Simulation summary

GaP, (Hᵢ–N_P) defect complex, charge 0, spin 1/2, about C3v symmetry, nucleus: H with 1 N at 1.04 Å, part of the defect, 2.12 Å from the atom with the most spin; DD-PBE0 on HSE06 geometries; A_iso(¹H): -23.8 MHz; ¹H anisotropic hyperfine constant b (A∥ = a + 2b): 23.0 MHz; site spin magnetisation (Voronoi-cell integration): 0.200 electrons
MgO, (Hᵢ–N_O) defect complex, charge +1, spin 1/2, about Cs symmetry, nucleus: H with 1 N at 1.02 Å and 3 Mg at 1.89 to 1.94 Å, part of the defect, 1.02 Å from the atom with the most spin; DD-PBE0 on HSE06 geometries; A_iso(¹H): -48.6 MHz; ¹H anisotropic hyperfine constant b (A∥ = a + 2b): 25.4 MHz; site spin magnetisation (Voronoi-cell integration): 0.048 electrons
zinc-blende InP [F-43m], Si on In's site next to interstitial H, charge +1, spin 1/2, about C3v symmetry, nucleus: H with 1 P at 1.58 Å and 1 Si at 1.75 Å, part of the defect, 1.58 Å from the atom with the most spin; DD-PBE0 on HSE06 geometries (remark: this charge is never the stable one); A_iso(¹H): -63.1 MHz; ¹H anisotropic hyperfine constant b (A∥ = a + 2b): 24.9 MHz; site spin magnetisation (Voronoi-cell integration): 0.147 electrons
AlN, (Hᵢ–Hf_Al) defect complex, charge +1, spin 1/2, about Cs symmetry, nucleus: H with 2 Al at 2.00 to 2.01 Å, 4 N at 2.04 to 2.29 Å and 1 Hf at 2.08 Å, part of the defect and with the most spin; DFT-HSE06 (remark: this charge is never the stable one); A_iso(¹H): 1033 MHz; ¹H anisotropic hyperfine constant b (A∥ = a + 2b): 3.99 MHz; site spin magnetisation (Voronoi-cell integration): 0.504 electrons; s contribution to the site's PAW-sphere spin magnetisation: 0.271 electrons; p-orbital spin population in the atom's PAW sphere: 0.003 electrons